With SevenNet-0+D3(BJ) (machine-learned potential), we obtain for lithium thallium fluoride (LiTl₄F₅) in I4/m a volume of 18 Å³/atom. Calculations on Zn₄GeSe₅ in I4 with HSEsol yield a lowest optical phonon at the zone centre (negative if imaginary) of 62.57 cm⁻¹. With optB86b-vdW, we obtain for intermetallic FeMn₄ in I4/m (at p = 8 GPa) a magnetic moment of 0.0 μB/atom. With r2SCAN meta-GGA, we obtain for intermetallic SrCaPtCu in F-43m (lattice fixed to that of SrCaPtAu) a density of states within about 0.2 eV of the Fermi level of 0.527 states/eV per atom, a mean Fermi velocity of 6.059 10⁵ m/s, a Drude plasma energy (mean over directions) of 5.009 eV and a resistivity times mean free path, ρλ (mean over directions) of 13.87 10⁻¹⁶ Ω m². With OFR2, we obtain for Sc2GaS in C2/m a density of states within about 0.4 eV of the Fermi level of 0.394 states/eV per atom. Calculations on intermetallic ZrVCo in Imma with r2SCAN meta-GGA yield a mean distance from Zr to its 15 nearest neighbours of 2.966 Å. Calculations on indium gallium aluminum nitride (InGa₃AlN₅) in R3m (biaxially strained by +0.8% in the (0001) plane) with DFT-LDA yield a calculated smallest direct gap of 0.857 eV. Calculations on intermetallic TaMnCoAl in F-43m with PET-OMat-S+D3(BJ) (machine-learned potential) yield a volume of 13 Å³/atom. With N12, we obtain for magnesium bismuth oxide (MgBi₂O₆) in P4₂/mnm (under uniaxial strain of +2% in the [001] direction) a lowest optical phonon at the zone centre (negative if imaginary) of 53.52 cm⁻¹. With BEEF-vdW, we obtain for Ru4Zn3NiP4 in P-43m (remark: doubtful) a density of states within about 0.4 eV of the Fermi level of 0.584 states/eV per atom. With PET-OMAD-S (machine-learned potential), we obtain for intermetallic MgIn₃ in I4/mmm a volume of 24 Å³/atom. Calculations on intermetallic HfCo₃ in Pm-3m (lattice fixed to that of HfIr₃) with r2SCAN meta-GGA yield a magnetic moment of 0.8 μB/atom. Experiment gives unstrained HfCo3 (C15, Fd-3m) a saturation moment per atom of 0.09 μB. With PET-OMAD-S (machine-learned potential), we obtain for lanthanum aluminum platinum germanide (La₂AlPtGe₂) in Pc a shear modulus (Hill average) of 37.31 GPa, a Young's modulus (Hill average) of 97.39 GPa, a highest zone-centre vibration of the computed cell of 346.2 cm⁻¹, an energy of mixing from LaAlGe and LaPtGe in the I41md structure of -26.05 meV/atom, a Poisson's ratio (Hill average) of 0.305 and a longitudinal speed of sound in a polycrystal of 4.114 km/s. Calculations on Cu2ZnHfS4 in I-42m (-0.8% biaxial strain in the (001) plane) with GGA-PBEsol yield an energy relative to the unstrained cell of 0.636 meV/atom and a mean in-plane stress, positive in tension of -0.665 GPa. Calculations on titanium tin telluride (TiSnTe₄) in I-4 with r2SCAN meta-GGA (remark: without LO-TO splitting) yield a highest zone-center phonon of 287 cm-1. Calculations on D03 Cu₃Al with r2SCAN meta-GGA yield a lattice constant a of 5.783 Å, a density of 7.473 g/cm³, a mean distance to the nearest neighbour of 2.504 Å and a shortest distance from Cu to another atom of 2.504 Å. Measurements on it find a = 5.84 Å (β1, unstable phase, about 300 C). With GGA-PBEsol, we obtain for TiNiPt3 in Cm a longitudinal speed of sound in a polycrystal of 4.730 km/s, a transverse speed of sound in a polycrystal of 2.309 km/s and an elastic Debye temperature of 319.6 K. With HSE06 hybrid DFT, we obtain for tantalum niobium nitride (TaNbN₂) in Pmma (remark: without LO-TO splitting) a highest zone-center phonon of 702 cm-1. Calculations on Cs2ZnGeTe4 in I-42m with DD-r2SCANH yield a calculated band gap of 1.9 eV. With HSE06 hybrid DFT, we obtain for yttrium gallium oxide (Y₃GaO) in Pm-3m a bulk modulus of 89 GPa. With vdW-DF-cx, we obtain for α-nitrogen in Pa-3 (at p = 2 GPa) (remark: doubtful: the result may have an error that comes from the set-up or the analysis) a lowest optical phonon at the zone centre (negative if imaginary) of 72.65 cm⁻¹. Calculations on La3CuGe3 in Imm2 (-1% biaxial strain in the (001) plane) with r2SCAN meta-GGA yield a lowest optical phonon at the zone centre (negative if imaginary) of 55.00 cm⁻¹. With GGA-PBEsol, we obtain for intermetallic Co₇Al₂ in P-3m1 a lowest optical phonon at the zone centre (negative if imaginary) of 121.3 cm⁻¹. With r2SCAN meta-GGA, we obtain for MnRuNiAl in F-43m (+2.25% uniaxial strain along [001], other dimensions held) (remark: without LO-TO splitting) a highest zone-center phonon of 313 cm-1.